Calculated properties

- intermetallic PtAl2 in Fm-3m, #225, fluorite-type structure, at 4 GPa hydrostatic pressure, shear on (001) along [110] with other stresses relaxed, stress and strain relative to the pressurized state: r2SCAN (remark: past the first instability in r2SCAN) Al–Al distance for the most elongated Al–Al neighbor pair under 10.5% shear strain 3.082 Å, Al–Al distance for the most elongated Al–Al neighbor pair under 14% shear strain 3.149 Å, Al–Al distance for the most elongated Al–Al neighbor pair under 17.5% shear strain 3.225 Å, Al–Al distance for the most elongated Al–Al neighbor pair under 21% shear strain 3.300 Å, Al–Al distance for the most elongated Al–Al neighbor pair under 24.5% shear strain 3.374 Å, Al–Al distance for the most elongated Al–Al neighbor pair under 28% shear strain 3.450 Å